With PET-OMat-S (machine-learned potential), we obtain for Ta-site Na (12-fold site) in tantalum boride (Ta3B2) [#127] (on 1 of 18 sublattice sites) a substitution energy of 3.66 eV.

With PET-MAD-S 1.6+D3(BJ) (machine-learned potential), we obtain for MgCd2STe2 [P3m1] a VRH shear modulus G of 14.37 GPa, a Hill-averaged Young's modulus of 38.86 GPa, a second-order elastic constant C11 of 66.89 GPa, a second-order elastic constant C12 of 32.68 GPa, a second-order elastic constant C13 of 30.34 GPa and a second-order elastic constant C33 of 74.60 GPa.

Calculations on N-site C (site 1 of 7) in hafnium titanium nitride (Hf3Ti4N7) [#107] (7.14% C doping) with GGA-PBEsol yield a density of states within about 0.4 eV of the Fermi energy of 0.366 states/eV per atom.

With DFT-LDA, we obtain for HfNi5 intermetallic [#216] a density of states within about 0.4 eV of the Fermi energy of 1.353 states/eV per atom and a largest local spin magnetic moment μ_spin of 0.000 μB.

With r²SCAN, we obtain for Nb7ReRh8 [I4/mmm] (middle pair) a density of states within about 0.4 eV of the Fermi energy of 0.727 states/eV per atom.

With PET-MAD-S 1.6 (machine-learned potential), we obtain for Y2ZnIn intermetallic [#123] a VRH shear modulus G of 28.50 GPa, a Hill-averaged Young's modulus of 73.41 GPa, a second-order elastic constant C11 of 87.67 GPa, a second-order elastic constant C12 of 43.03 GPa, a second-order elastic constant C13 of 47.17 GPa and a second-order elastic constant C33 of 70.71 GPa.

With GGA-PBEsol, we obtain for a (11-20)-oriented Ga4HgSb4Te surface [#160] (8.7 Å thick layer) a γ_surf of 0.44 J/m².

Calculations on Au2As4OF23 [P1] with r²SCAN+D3(BJ) yield a density of states within about 0.4 eV of the Fermi energy of 0.096 states/eV per atom.

Calculations on Pb substituting for Al in Al2O3 [Pbcn] (1 in 16) with r²SCAN+rVV10 (remark: doubtful: the cell isn't fully relaxed) yield a total magnetization of the cell of 1 μB and a largest local spin magnetic moment μ_spin of 0.216 μB.

Calculations on CdHg2Se3 [Cc] with GGA-PBEsol yield a volume per atom of 28.6 Å³ per atom.

Calculations on ordered Ti2CGe0.5Sn0.5 [#187] with r²SCAN+rVV10 yield a formation energy per atom of -0.90 eV atom⁻¹.

With GGA-PBEsol, we obtain for cobalt indium telluride (CoIn2Te4) [#5] a volume per atom of 31.3 Å³ per atom.